scandium aluminate [R32, No. 155], ε = +2.4% along [0001], all other strain components zero by optB88-vdW (remark: doubtful) => hole effective mass mh* harmonically averaged over directions 1.293 m_0
In2TeSe [Cm], -1.6% uniaxial strain along [100] by PBE+D3(BJ) (remark: doubtful: the gap is so narrow that the bands may be inverted) => hole effective mass mh* harmonically averaged over directions 0.111 m_0
BaCaO₆Ti₂ [P4/mmm, No. 123], under biaxial strain of +1.5% in the (001) plane by DFT-PBEsol (remark: doubtful) => hole effective mass mh* harmonically averaged over directions 1.148 m_0
AlB₃N₄ [Pm, No. 6], +1% uniaxial strain parallel to [100] by GFN1-xTB (tight binding) (remark: doubtful) => hole effective mass mh* harmonically averaged over directions 1.337 m_0
Cs₂Cu₂Se₄Ti [P4₂/mcm, No. 132], P = 2 GPa by DFT-PBEsol (remark: doubtful) => hole effective mass mh* harmonically averaged over directions 1.199 m_0
ordered Ga₀.₆Al₀.₄As [Imm2, No. 44] by rSCAN => hole effective mass mh* harmonically averaged over directions 0.178 m_0
ordered ZnS₀.₅Se₀.₅ [P3m1, No. 156], under biaxial strain of -1.2% in the (0001) plane by DFT-r2SCAN => hole effective mass mh* harmonically averaged over directions 0.430 m_0, E(ε) − E(0) 3.034 meV per atom, half-trace of the in-plane stress tensor (compression negative) -1.877 GPa
aluminum niobate [Pmma, No. 51] by DFT-PBE (remark: doubtful) => hole effective mass mh* harmonically averaged over directions 3.760 m_0
C₂GaTa [P6₃mc, No. 186] by rSCAN => hole effective mass mh* harmonically averaged over directions 0.979 m_0
AlBGa₂N₄ [Pm, No. 6] by LAK => hole effective mass mh* harmonically averaged over directions 0.604 m_0
CsH₂O₄Sb [P2₁, No. 4], under biaxial strain of -2.25% in the (001) plane by PBE+D3 (remark: doubtful) => hole effective mass mh* harmonically averaged over directions 7.357 m_0
Al₆AsP₂Sb₃ [Pmm2, No. 25] by PBE+D4 => hole effective mass mh* harmonically averaged over directions 0.245 m_0
BaCaSn2O6 [P4/mmm] by LAK (remark: doubtful) => hole effective mass mh* harmonically averaged over directions 1.069 m_0
HfSi5N8 [Pm] by GFN1-xTB (tight binding) => hole effective mass mh* harmonically averaged over directions 2.447 m_0, G_VRH 54.59 GPa, VRH Young's modulus 147.3 GPa, νH 0.349, speed of sound (longitudinal, polycrystalline) 7.450 km/s
BaPbTiSnO6 [P4/nmm] by DFT-PBE (remark: doubtful) => hole effective mass mh* harmonically averaged over directions 1.501 m_0
CuF₄Sb [R3̄m, No. 166] by PBEsol+U (remark: doubtful) => hole effective mass mh* harmonically averaged over directions 5.348 m_0
TiO2 [P6222] by AM05 (remark: doubtful) => hole effective mass mh* harmonically averaged over directions 1.666 m_0; vs experiment: TiO2 (anatase, I41/amd): hole mass 0.8 m_e
InAl7P8 [R3m] by PBE+D3 => hole effective mass mh* harmonically averaged over directions 0.402 m_0
natrite (sodium carbonate), under biaxial strain of +2% in the (010) plane by DFT-PBE (remark: doubtful) => hole effective mass mh* harmonically averaged over directions 3.051 m_0
AsFeO₃ [R3m, No. 160], strained +2.25% in shear between [11̄00] and [0001] by DFT-PBE => hole effective mass mh* harmonically averaged over directions 1.400 m_0, highest spin magnetic moment among all atomic sites 3.759 Bohr magnetons, E(ε) − E(0) 0.188 meV per atom, shear stress component 0.191 GPa
PbHgSe2, sheet by DFT-r2SCAN => hole effective mass mh* harmonically averaged over directions 0.114 m_0
Cd₄HfO₈Sn [P2/m, No. 10], biaxially strained by +1% in the (010) plane, cell otherwise fixed by DFT-PBEsol => hole effective mass mh* harmonically averaged over directions 1.597 m_0
ordered Ga₀.₇₅Al₀.₂₅P [R3m, No. 160] by DFT-PBEsol => hole effective mass mh* harmonically averaged over directions 0.234 m_0
KLaO₆Sn₂ [I4̄2m, No. 121] by DFT-PBEsol (remark: doubtful) => hole effective mass mh* harmonically averaged over directions 1.372 m_0